Computed values

Ba2AgO4 in I4/mmm
functional: DFT-r2SCAN
average volume per atom: 16.1 Å³/atom

Hf5Cr in P4/mmm
functional: PET-OMat-S (machine-learned potential)
average volume per atom: 20.6 Å³/atom

KSnS3 in P-1, -1.5% biaxial strain parallel to (001)
functional: DFT-PBEsol
average volume per atom: 26.8 Å³/atom

AsSeCl in R3m
functional: vdW-DF
average volume per atom: 27.9 Å³/atom

RbLiHgTe in F-43m
functional: AM05
average volume per atom: 30.6 Å³/atom

Sc4MoAl3 in I4/mmm
functional: OFR2
average volume per atom: 18.8 Å³/atom

HfTe in P-6m2
functional: DFT-r2SCAN
remark: doubtful: two programs disagree under PBEsol
average volume per atom: 23.4 Å³/atom

Rb2Li2MgZnSe4 in C222
functional: optB86b-vdW
average volume per atom: 24.9 Å³/atom

Ru3ZrSi2 in P-3m1
functional: DFT-r2SCAN
average volume per atom: 14.0 Å³/atom

Ca3Sn2PbS6 in C2/m
functional: r²SCAN0
average volume per atom: 24.2 Å³/atom

Hf4Cr in I4/m
functional: vdW-DF3-opt1
average volume per atom: 19.2 Å³/atom

BaSr7Sn16 in Pm
functional: PET-OMAD-S (machine-learned potential)
average volume per atom: 31.1 Å³/atom